Calculated properties

Within GW (G0W0 from r²SCAN), Mg2TeI2 (R-3m) (start: r²SCAN) is found to have a calculated energy band gap of 3.12 eV.
Sc4FeAl3 (Im-3m) was studied in r2SCAN, where its atomic volume equals 18.7 Å³/atom.
Ti4CoPd (P4/mmm) was studied in r²SCAN+rVV10 (remark: the magnetic order is undecided), where its magnetic moment per atom equals 0.09 μ_B/atom.
Within r2SCAN, the (110) surface of Mg2SnGeN4 (Pmn21) is found to have a surface formation energy of 1.70 J m⁻².
Within r2SCAN, LiTl3O2 (C2/m) is found to have an electron density-of-states effective mass of 1.13 mₑ, a hole DOS mass of 2.83 mₑ, an averaged hole mass from the r2SCAN meta-GGA of 1.36 mₑ, a closest approach in energy of the next band to the lowest conduction band in the vicinity of the CBM of 0.77 eV, a smallest principal value of the conduction-band effective mass tensor of 0.20 mₑ and a m*e along the heaviest axis of 1.47 mₑ.
Within r2SCAN, the (110) CaNi4Sn2 surface (I4/mcm) (no spin) is found to have a surface formation energy of 1.34 J m⁻².
Within r2SCAN, the (11-2) SrBi2 surface (P21/m) is found to have a vacuum work function of 3.69 eV.
Within r2SCAN, CsTi2OSe2 (P4/mmm) is found to have a modulus of rigidity (G) of 37 GPa and an E-modulus of 90 GPa.
SrHfP2 (R-3m) was studied in r2SCAN, where its formation energy per atom equals -1.40 eV/atom.
Within LDA, YZr2N3 (P-3m1) is found to have a formation energy per atom of -2.14 eV/atom.
Y2O2(O2) (C2/m) was studied in HSE06, where its ε∞ equals 3.63, its frequency of the lowest-lying optic mode at the zone centre equals 141 cm⁻¹ and its frequency of the highest optical mode at the Γ point (LO–TO splitting included) equals 989 cm⁻¹.
Within r2SCAN, MnZn8 (I4/mmm) is found to have a formation energy per atom of -0.02 eV/atom.
Ca2ScPt7As3 (I-4m2) was studied in r2SCAN, where its ρ equals 11.99 g/cc, its E_hull (compound itself excluded from the hull) equals -16 meV/atom, its cohesive energy equals 5.36 eV/atom and its electronic DOS g(EF) equals 0.30 per eV per atom.
Within r2SCAN, the (221) Pd7Se4 surface (P21212) is found to have a surface formation energy of 0.87 J m⁻².
LiNpSb2 (P4/nmm) was studied in r²SCAN+rVV10, where its maximum local magnetic moment equals 3.82 μ_B, its volume magnetization μ0M equals 0.00 T, its magnitude of the spin polarisation P at the Fermi energy equals 0.00 % and its energy of the lowest non-ferromagnetic order relative to the ferromagnetic state equals -154 meV per magnetic atom.
the (001) TlAg4Se3 surface (P4/mmm) was studied in r2SCAN, where its surface formation energy equals 0.17 J m⁻².
Within HSE06+D3, In4Sb3As (P-43m) is found to have a calculated direct band gap of 0.43 eV, a calculated Eg (with SOC) of 0.19 eV, a ρ of 5.87 g/cc and an E_hull (compound itself excluded from the hull) of 17 meV/atom.
Cs16Ag8LaSc7Br48 (Fm-3m) was studied in r2SCAN, where its largest principal effective mass of holes equals 0.94 mₑ, its energy separation between the highest and second-highest valence bands at the VBM k-point equals 0.00 eV, its minimum energy spacing between the highest and second-highest valence bands near the band edge equals 0.00 eV and its depth of the highest opposite-spin valence state below the valence band maximum equals 0.00 eV.
the (21-2) RbCuTe2 surface (P21/c) was studied in r²SCAN+rVV10, where its surface formation energy equals 0.29 J m⁻².
Bi2MnTe4 (R-3m) was studied in rev-vdW-DF2, where its formation energy per atom equals -0.17 eV/atom.
6H-BaTcO3 (P63/mmc) was studied in r²SCAN+rVV10, where its maximum local magnetic moment equals 1.44 μ_B, its volume magnetization μ0M equals 0.00 T and its energy of the lowest non-ferromagnetic order relative to the ferromagnetic state equals -310 meV per magnetic atom.
NiRh3 (I4/mmm) was studied in PBEsol (remark: the magnetic order is undecided), where its maximum local magnetic moment equals 0.41 μ_B, its volume magnetization μ0M equals 0.17 T, its magnitude of the spin polarisation P at the Fermi energy equals 3 % and its energy of the lowest non-ferromagnetic order relative to the ferromagnetic state equals 3 meV per magnetic atom.
The (100) surface of SrIrIn2 (Cmcm) (slab: large) was studied in RPBE, where its DFT (RPBE) adsorption energy for N* equals 0.31 eV, its DFT (RPBE) adsorption energy for O* equals -0.71 eV and its RPBE adsorption energy of N relative to that of O equals 1.03 eV.
Within r²SCAN+rVV10, the (110) tetragonal SrHfO3 surface (remark: from the mean of two faces 1.5 eV apart; about 1.8 eV more on a face of like energy; the crystal distorts in a learned potential) is found to have a depth of the conduction band minimum below the vacuum level in semilocal DFT of 0.69 eV and an ionization potential (semilocal DFT) of 5.40 eV.